At the HSE06 level, the Fe_{i} defect in normal spinel Al2MgO4 (atoms exchanged with reservoirs of the pure elements) (remark: a lower state may be missing; a hybrid suits this metal reservoir poorly; not checked against measurements) shows a defect formation energy at mid-gap of 3.77 eV, an energetically most favorable charge state, Fermi level halfway between VBM and CBM of 2 e, a charge-state +3 formation energy (E_F at the VB maximum) of -5.27 eV, a charge-state +2 formation energy (E_F at the VB maximum) of -3.41 eV, a charge-state +1 formation energy (E_F at the VB maximum) of 1.42 eV and a charge-state 0 formation energy (E_F at the VB maximum) of 8.00 eV.
According to HSE06, the Cr_{Bi} defect in Aurivillius-phase Ta2Bi2SrO9 (space group Cmc21) (atoms exchanged with reservoirs of the pure elements) (remark: a hybrid suits this metal reservoir poorly; not checked against measurements) has a defect formation energy at mid-gap of -1.52 eV, an energetically most favorable charge state, Fermi level halfway between VBM and CBM of 0.00 e, a charge-state +3 formation energy (E_F at the VB maximum) of -6.09 eV, a charge-state 0 formation energy (E_F at the VB maximum) of -1.52 eV and a charge-state -1 formation energy (E_F at the VB maximum) of 1.41 eV.